Simulation summary

r²SCAN predicts that cubic CaRh2 (Fd-3m, cubic) (element: H) has an average binding energy of interstitial H of 0.38 eV atom⁻¹, a volume increase of the H-filled structure relative to the unfilled host of 29.2 %, a hydrogen uptake in atoms per formula unit of 4, an energy above competing phases after full H insertion of 68 meV/atom and an average volume change per H atom added of 3.8 Å^3.

r²SCAN predicts that hexagonal GdPdIn (P-62m, hexagonal) has an average binding energy of interstitial H of 0.44 eV atom⁻¹, a volume increase of the H-filled structure relative to the unfilled host of 1.9 %, a hydrogen uptake in atoms per formula unit of 0.67, an energy above competing phases after full H insertion of -2 meV/atom and an avg. E_bind of H inserted into the host of 0.44 eV.

r²SCAN predicts that orthorhombic Hf2MnIr (Cmcm, orthorhombic) (element: H) has an average binding energy of interstitial H of 0.29 eV atom⁻¹, a volume increase of the H-filled structure relative to the unfilled host of 14.9 %, a hydrogen uptake in atoms per formula unit of 2, an energy above competing phases after full H insertion of 118 meV/atom and an abs(ΔV) per H atom added of 4.9 Å^3.

r²SCAN gives hexagonal Ho3Mg3CuAu2 (P-62m, hexagonal) (element: H) (remark: 4f levels left out) an average binding energy of interstitial H of 0.29 eV atom⁻¹, a volume increase of the H-filled structure relative to the unfilled host of 0.3 %, a hydrogen uptake in atoms per formula unit of 1, an energy above competing phases after full H insertion of 65 meV/atom and an abs(ΔV) per H atom added of 0.5 Å^3.

r²SCAN gives tetragonal Li2Cu3Al (P4/mmm, tetragonal) (element: H) an average binding energy of interstitial H of 0.53 eV atom⁻¹, a volume increase of the H-filled structure relative to the unfilled host of 1.9 %, a hydrogen uptake in atoms per formula unit of 1, an energy above competing phases after full H insertion of 131 meV/atom and an abs(ΔV) per H atom added of 1.4 Å^3.

r²SCAN predicts that TaNbNi4 (P4/mmm) (element: H) has an average binding energy of interstitial H of -0.04 eV atom⁻¹, a volume increase of the H-filled structure relative to the unfilled host of 2.7 %, a hydrogen uptake in atoms per formula unit of 1, an energy above competing phases after full H insertion of 81 meV/atom and an abs(ΔV) per H atom added of 2.1 Å^3.

r²SCAN predicts that hexagonal URhIn (P-62m, hexagonal) has an average binding energy of interstitial H of 0.34 eV atom⁻¹, a volume increase of the H-filled structure relative to the unfilled host of 3.6 %, a hydrogen uptake in atoms per formula unit of 0.67, an energy above competing phases after full H insertion of 33 meV/atom and an avg. E_bind of H inserted into the host of 0.34 eV.

r²SCAN gives tetragonal GdRhP (I41md, tetragonal) an average binding energy of interstitial H of 0.32 eV atom⁻¹, a volume increase of the H-filled structure relative to the unfilled host of 3.3 %, a hydrogen uptake in atoms per formula unit of 1, an energy above competing phases after full H insertion of -15 meV/atom and an avg. E_bind of H inserted into the host of 0.32 eV.

r²SCAN predicts that tetragonal Sm2Pt2Cd (P4/mbm, tetragonal) (element: H) (remark: 4f levels left out) has an average binding energy of interstitial H of 0.16 eV atom⁻¹, a volume increase of the H-filled structure relative to the unfilled host of 5.9 %, a hydrogen uptake in atoms per formula unit of 2, an energy above competing phases after full H insertion of 58 meV/atom and an average volume change per H atom added of 3.4 Å^3.

r²SCAN gives hexagonal UPtAs (P63/mmc, hexagonal) (element: H) an average binding energy of interstitial H of 0.16 eV atom⁻¹, a volume increase of the H-filled structure relative to the unfilled host of 1.5 % and a hydrogen uptake in atoms per formula unit of 0.5.

r²SCAN predicts that monoclinic Ca2Pt2Al (C2/c, monoclinic) (element: H) has an average binding energy of interstitial H of 0.13 eV atom⁻¹, a volume increase of the H-filled structure relative to the unfilled host of 0.1 %, a hydrogen uptake in atoms per formula unit of 1, an energy above competing phases after full H insertion of 58 meV/atom and an average volume change per H atom added of 0.1 Å^3.

r²SCAN gives LaCu2Ag3 (P6/mmm) (element: H) an average binding energy of interstitial H of 0.16 eV atom⁻¹, a volume increase of the H-filled structure relative to the unfilled host of 2.2 %, a hydrogen uptake in atoms per formula unit of 1, an energy above competing phases after full H insertion of 131 meV/atom and an abs(ΔV) per H atom added of 2.5 Å^3.